Calculated properties

| formula | symmetry | case | functional | remark | result | observed |
|---|---|---|---|---|---|---|
| TiBiAl$_{2}$O$_{6}$ | R3 | - | GGA-PBE | doubtful: it includes the strain energy of another functional's geometry | ΔH$_{f}$ -2.36 eV/atom | - |
| Sc$_{2}$AlN$_{3}$ | P$\bar{3}$m1 | - | r²SCAN | without LO-TO splitting | highest-frequency Γ mode without LO–TO splitting 720 cm-1 | - |
| In$_{2}$GaAlS$_{6}$ | Cm | - | MACE-MPA-0 (machine-learned potential) | - | VRH shear modulus G 24.65 GPa; Hill-averaged Young's modulus 64.58 GPa; ν$_{VRH}$ 0.310; aggregate compressional wave velocity V$_{P}$ 4.748 km/s; transverse sound velocity v$_{t}$ of the polycrystalline aggregate 2.492 km/s; Debye temperature from elastic wave velocities 297.5 K | - |
| Sn$_{2}$Si$_{3}$Ge$_{5}$ | I$\bar{4}$m2 | -2.4% uniaxial deformation along [110], cell otherwise fixed | GFN1-xTB (tight binding) | - | strain energy 4.868 meV per atom; uniaxial stress (+ tensile, − compressive) -2.649 GPa | - |
| Ga$_{3}$AlAs$_{4}$ | Pc | - | MS2 | doubtful: it includes the strain energy of another functional's geometry | ΔH$_{f}$ -0.40 eV/atom | - |
| ScTaO4 | P-4m2 | - | GGA-PBE | - | calculated lowest direct bandgap 2.884 eV | - |
| CsCl-type RuSi | Pm-3m | -3% uniaxial strain along [110], other dimensions held | GGA-PBEsol | doubtful | near-Fermi-level density of states (DOS, window half-width ≈ 0.2 eV) 0.118 states/eV per atom | - |
| Al$_{2}$InGaSe$_{6}$ | R3 | - | WC | doubtful: it includes the strain energy of another functional's geometry | ΔH$_{f}$ -0.62 eV/atom | - |
| Ba2TiSnO6 | P4/mmm | - | r²SCAN | - | calculated lowest direct bandgap 2.381 eV | - |
| Ga$_{5}$AlP$_{6}$ | P3m1 | ε$_{biax}$ = +1% in the (0001) plane | GGA-PBE | - | strain energy 2.399 meV per atom; avg. in-plane stress (+ = tension) 1.803 GPa | - |
| FePt$_{2}$Ni | P4/mmm | - | GGA-PBEsol | - | unit-cell parameter a 3.812 Å; c lattice constant 3.634 Å; D$_{calc}$ 15.87 g/cm3; mean nearest-neighbour distance 2.633 Å | a = 3.871, c = 3.635 Å (ferronickelplatinum), density = 15.39 g/cm³ (ferronickelplatinum, calculated from X-ray cell) |
| tetragonal BaTiO3 | P4mm | - | HSE | - | calculated lowest direct bandgap 3.797 eV | smallest direct gap = 3.05 eV (tetragonal, single crystal, 298 K, from k^2 extrapolation, optical absorption edge) |